| Formula | Symmetry | Theory | Conduction-band effective mass [m_e] |
|---|---|---|---|
| NbLaBa2O6 | C2/m | PBEsol | 0.78 |